At the PBEsol level, C diffusion along a Σ9 symmetric tilt grain boundary in bcc Mo with (114) boundary plane and [1-10] tilt axis (remark: the same calculation in r2SCAN missed its lab check) shows a substitutional carbon energy relative to the most stable carbon state there of 2.43 eV and an interstitial carbon energy relative to the most stable carbon state there of 0.00 eV. According to RPBE, C migration along the coincidence-lattice interface of Ir(111) with Si-terminated 3C-SiC(111) (coincidence-site match of 4:3 surface cells, θ = 30°, SiC strain 1.9%, 1.9%) (remark: the same calculation in r2SCAN missed its lab check; an idealized interface) has a substitutional carbon energy relative to the most stable carbon state there of 0.97 eV and an interstitial carbon energy relative to the most stable carbon state there of 0.00 eV.